cubic CuI<sub>4</sub>K<sub>3</sub> (I-43m) | r2SCAN+rVV10 | lowest optical vibration: 57 cm⁻¹ | highest vibration at Γ, with the longitudinal shift: 155 cm⁻¹ | frequency of Cu in step with its own copies: 92 cm⁻¹
orthorhombic I<sub>2</sub>Pb (Pnma) | r2SCAN+rVV10 | lowest optical vibration: 24 cm⁻¹ | top vibration frequency: 117 cm⁻¹
LiRhAs (Pnma) | DFT-r2SCAN | lowest optical vibration: 72 cm⁻¹ | highest vibration at Γ, without the longitudinal shift: 350 cm⁻¹ | root-mean-square frequency of the vibrations: 223 cm⁻¹
tetragonal BeBr<sub>3</sub>Li (P4<sub>2</sub>/mnm) | r2SCAN+rVV10 | lowest optical vibration: 31 cm⁻¹ | highest vibration at Γ, with the longitudinal shift: 547 cm⁻¹ | total width of the hyperbolic ranges: 131 cm⁻¹ | lowest polar vibration: 34 cm⁻¹